Compound & Space group & System & Functional & Remark & E$_{form}$ [eV] \\
\hline
CrSeBr & P3m1 & neutral Cr vacancy, 27-atom cell, from the pure elements & r2SCAN+rVV10 & doubtful & 3.64 \\